Computed values

hydroxylated monoclinic HfO2(001) surface (7.6 bridging OH/nm²), intact adsorbed HfCl4, surface coverage 0.95 nm⁻² by r²SCAN on r²SCAN+rVV10 geometries (remark: partly dissociated, with a bond stretched by over 18%) → shift of the vacuum level by the adsorbate (relative to the adsorbate-free surface) 1.28 eV